DFT results

[OFR2] Ag2Ga3Al3 [R32]: N(E) within ~0.2 eV of EF = 0.329 states/eV per atom
[r²SCAN-L] Sn2SSeTe2 [P3m1], ε_biax = -1% in the (0001) plane: N(E) within ~0.2 eV of EF = 0.213 states/eV per atom
[optB86b-vdW] LaFeCo2 [R-3m]: N(E) within ~0.2 eV of EF = 1.213 states/eV per atom, average Fermi velocity = 2.229 10⁵ m/s, spin polarisation near the Fermi level = -25.78 %, largest local spin magnetic moment μ_spin = 2.063 Bohr magnetons
[DFT (PBEsol)] Ta-V-Mo compound Ta2VMo2 [R-3m]: N(E) within ~0.2 eV of EF = 0.823 states/eV per atom, Hill shear modulus = 74.10 GPa, E_VRH = 200.8 GPa, elastic modulus C11 = 324.3 GPa, elastic modulus C12 = 183.6 GPa, elastic modulus C13 = 190.8 GPa
[DFT (r2SCAN)] Ta-Zr-Mo compound TaZr2Mo5 [I4/mmm]: N(E) within ~0.2 eV of EF = 0.865 states/eV per atom
[vdW-DF2] Ta-W-Mo compound TaW4Mo [Cmm2]: N(E) within ~0.2 eV of EF = 0.458 states/eV per atom
[DFT (r2SCAN)] Ag-Zn-Cu-Al compound Ag4ZnCuAl2 [Cmmm]: N(E) within ~0.2 eV of EF = 0.221 states/eV per atom
[hybrid DFT (HSE06)] Zr2CAs [P63/mmc], lattice parameters set to Ti2CAs values: N(E) within ~0.2 eV of EF = 0.451 states/eV per atom
[BEEF-vdW] AgTaNb2W4 [C2/m]: N(E) within ~0.2 eV of EF = 0.801 states/eV per atom
[hybrid DFT (HSE06)] In3AlN2As2 [Cm], on the lattice of Ga3AlN2As2: N(E) within ~0.2 eV of EF = 0.187 states/eV per atom
[optB88-vdW] Ta-Co compound Ta2Co [I4/mcm], +2% (110) biaxial strain, out-of-plane dimension fixed (remark: doubtful: the average over energy may be far from the value at the Fermi level itself, and can even change the other way): N(E) within ~0.2 eV of EF = 0.911 states/eV per atom
[v2-sregTM] Hf2GaSi3 [R-3m], on the lattice of Hf2GaAl3: N(E) within ~0.2 eV of EF = 0.578 states/eV per atom
[r²SCAN+rVV10] LiBa2TiO6 (lithium barium titanium oxide) [Fm-3m] (remark: doubtful: a missing or small moment may come from starting with too little spin, or none): N(E) within ~0.2 eV of EF = 1.321 states/eV per atom, largest local spin magnetic moment μ_spin = 0.000 Bohr magnetons
[DFT (LDA)] NiSrGeN [P4/nmm] (remark: doubtful): N(E) within ~0.2 eV of EF = 0.302 states/eV per atom
[PBEsol+SOC] MnSnAl [P42/mmc], on the lattice of MnGaAl: N(E) within ~0.2 eV of EF = 0.603 states/eV per atom, largest local spin magnetic moment μ_spin = 1.282 Bohr magnetons, magnitude of the largest atomic orbital magnetic moment = 0.015 Bohr magnetons
[hybrid DFT (HSE06)] Sr-Pt-Zn compound SrPtZn [P-6m2]: N(E) within ~0.2 eV of EF = 0.348 states/eV per atom